PBEsol predicts that Fe7Al2 (P-3m1) has a mean atomic volume of 11 Å³ per atom.
rev-vdW-DF2 predicts that 4H-tin(IV) sulfide (under 2 GPa pressure) has a mean atomic volume of 22 Å³ per atom.
MACE-MPA-0 (machine-learned potential) gives Sc2AlN3 (P-3m1) (ε_biax = -0.5% in the (0001) plane) a mean atomic volume of 10 Å³ per atom.
HSE06 predicts that Na2AcLuS4 (P2/m) has a mean atomic volume of 25 Å³ per atom.
N12 predicts that weberite-type La3TaO7 (+0.5% strain applied along the [100] axis) has a mean atomic volume of 15 Å³ per atom.
HISS predicts that Ga4AlP5 (I-4) has a mean atomic volume of 20 Å³ per atom.
PBEsol gives Sc2InYN4 (P2/m) a mean atomic volume of 12 Å³ per atom.
PBEsol gives Hg3Zn2Se2Te3 (Imm2) a mean atomic volume of 29 Å³ per atom.